Calculations on orthorhombic Fe5 Ni1 Pd1 Pt1 (Amm2, #38) ((001)-plane biaxial strain: +0.5%) with PBEsol yield an atomic volume of 12.3 Å3/atom. Calculations on orthorhombic Al12 Ta3 W1 (Immm, #71) ((001)-plane biaxial strain: +2%) with EAM (force field) yield an atomic volume of 17.2 Å3/atom. Calculations on CoPd3 (R-3m) with r2SCAN yield an atomic volume of 14.1 Å3/atom. With PBEsol, we obtain for Ti4Ga2S (C2/m) an atomic volume of 15.7 Å3/atom. Calculations on orthorhombic Mo1 Nb2 S8 Ti1 (Imm2, #44) (P = 1.5 GPa) with r2SCAN+D3(BJ) yield an atomic volume of 18.4 Å3/atom. With PET-OMAD-S (machine-learned potential), we obtain for hexagonal Al1 Sc2 (P63/mmc, #194) ((10-10)-plane biaxial strain: +0.5%) an atomic volume of 20.8 Å3/atom. With r2SCAN+SOC, we obtain for rhombohedral Ag6 Cu1 (R-3, #148) an atomic volume of 16.5 Å3/atom. Calculations on cubic Cu3 La1 O4 (Pm-3n, #223) (P = 4 GPa) with MACE-MPA-0 (machine-learned potential) yield an atomic volume of 11.9 Å3/atom. Calculations on Cs2Cu2ZrTe4 (C222) with r2SCAN yield an atomic volume of 34.2 Å3/atom. With MACE-MPA-0 (machine-learned potential), we obtain for monoclinic Cd1 Pb1 Se3 Sn2 Te1 (C2, #5) an atomic volume of 28.6 Å3/atom. Calculations on rhombohedral C2 Si1 Ti1 (R3m, #160) with PET-OMat-S (machine-learned potential) yield an atomic volume of 11.9 Å3/atom. Calculations on ZrTaFe7 (Cm) with MACE-MPA-0 (machine-learned potential) yield an atomic volume of 13.3 Å3/atom. With rVV10, we obtain for C2H8IN (C2/m) an atomic volume of 11.1 Å3/atom. Calculations on monoclinic Mo5 Nb2 (C2/m, #12) with r2SCAN yield an atomic volume of 16.2 Å3/atom. Calculations on tetragonal In3 Ti2 (P4/m, #83) with HSE06 yield an atomic volume of 19.7 Å3/atom. Calculations on rhombohedral Ag1 O2 Y1 (R-3m, #166) with SevenNet-l3i5 (machine-learned potential) yield an atomic volume of 17.1 Å3/atom.